DFT results

the aqueous equilibrium [Pb(H2O)6]²⁺ + C3H4N2 ⇌ [Pb(C3H4N2)(H2O)4]²⁺ + 2 H2O, ligand, in any protonation state: pyrazole / PBE0-D3(BJ)/SMD//B3LYP-D4 with no outer waters (remark: the same calculation in ωB97M-V/SMD missed its lab check; the method's mean absolute error on like measurements is 8.8 log units) / binding constant expressed as log10 K at 25 °C: 0.8
gas-phase dissociation GaMe(NMe2) → Ga(NMe2) + CH3 / ωB97M-V//ωB97X-D3(BJ) (remark: not checked against measurements) / 0 K bond dissociation energy: 1.07 eV
Ga$_2$O$_3$ in the amorphous state, H atom (of a hydroxyl; nearest O at 0.968 and 2.74 Å; its O has Ga at 1.94 Å (which has 5 O), Ga at 1.97 Å (5 O)) at interstitial H (charge +1; as a hydroxyl; nearest metals Ga at 2.4 Å, Ga at 2.5 Å, Ga at 3.0 Å, Ga at 3.3 Å and Ga at 3.4 Å) / r2SCAN (remark: such values missed their lab check, which had only other elements; a learned potential made the glass) / C_Q (e²qQ/h) of ²H: 0.292 MHz / EFG tensor asymmetry: 0.08
α-cristobalite SiO$_2$(101) at a coverage of 4.9 Cl nm⁻², reaction BuSH → SBu* + H* (by S-H scission, opening one of the surface's Si-O bonds; BuSH = butanethiol), 1.63 nm² cell / HSE06-D3(BJ)//r²SCAN+rVV10 (remark: not checked against measurements) / ΔE$_{rxn}$ (separated reactants → adsorbed products): 0.91 eV
O/Ru$_2$Al$_3$(110), Os$_2$Al$_3$-type substrate, O coverage of 16.1 atoms/nm² after random deposition and anneal, mean of 2 samples, 155 Å² surface cell / r2SCAN (remark: not checked against measurements; a lower electronic state was found but not used) / fraction of reflected electrons with conserved in-plane wavevector: 0.46 / electron band-switching probability on reflection: 0.54
Si substituting for Ni at the coincidence interface of NiAl(110) with Si-terminated 3C-SiC(111), one solute atom per 1.16 nm², matched at 10:14 surface cells, rotated by 10.9°, SiC strained by 1.4% and -0.6% / RPBE (remark: the same calculation in r2SCAN missed its lab check; an idealized interface, with no sites tried inside the SiC) / free-surface minus interface segregation energy per solute atom (Rice-Wang, negative = embrittling), with the solute on the NiAl fracture surface: -0.31 eV
InGaZnO$_4$ in the amorphous state, O atom (bonded to 1 Ga and 2 Zn; 2.44 Å from the defect) at interstitial H (charge -1; as a hydroxyl; nearest metals Zn at 2.4 Å, Zn at 2.5 Å, Ga at 2.5 Å, Ga at 2.5 Å and In at 2.8 Å) / HSE06 on r²SCAN geometries (remark: such values missed their lab check; a learned potential made the glass; metals trap two of the electrons, and in HSE06 such forms are almost never as stable as charge +1; the sign means little, as η is near 1) / nuclear quadrupole coupling constant C_Q of ¹⁷O: -4.46 MHz
anatase TiO$_2$ co-doped with 2 Sc and 1 W on Ti sites per 8 formula units, lowest arrangement found, stress-free, space group P1, the ideal anatase cell's axes a ≤ b / PBEsol (remark: the same calculation in r2SCAN+rVV10 missed its lab check; functionals disagree on whether it's polar; the cell is polar, so this may be a frozen ferroelectric's response) / soft-mode frequency ω$_s$ in the a direction: 44 1/cm / wavenumber of the soft transverse optical phonon polarised along b: 50 1/cm / soft TO mode frequency for E ∥ c: 305 1/cm / ratio of the soft-mode dielectric strength to the ionic permittivity along a: 0.47 / soft-mode dielectric strength normalised to the sum over all polar phonons (E ∥ b): 0.37 / fraction of the c-axis ionic permittivity due to the soft mode: 0.15